Ga4BAs5 [I-4m2]
functional: PBEsol
bulk modulus: 78 GPa

Ir7W [Fm-3m]
functional: HSE06
bulk modulus: 396 GPa

SnGeO4 [Cmmm]
functional: PET-OMAD-S (machine-learned potential)
bulk modulus: 206 GPa

Ta2HfAl9 [Fmmm]
functional: PBEsol
bulk modulus: 130 GPa

Au2Al2Se3S [P1]
functional: PBEsol
bulk modulus: 69 GPa

ScYLa2O6 [P-6m2]
functional: LDA
bulk modulus: 119 GPa

SiTeS [Ima2]
functional: optPBE-vdW
bulk modulus: 12 GPa

Ca2BaO3 [Immm]
functional: MACE-MPA-0 (machine-learned potential)
bulk modulus: 79 GPa

TaGaBa2O6 [Fm-3m]
functional: PBEsol
bulk modulus: 169 GPa

Mg2B2C [C2/m]
functional: PBEsol
bulk modulus: 73 GPa

PtAl7 [C2/m]
functional: PBEsol
bulk modulus: 110 GPa

Ga2CdNb [P4/mmm]
functional: HSE06
bulk modulus: 119 GPa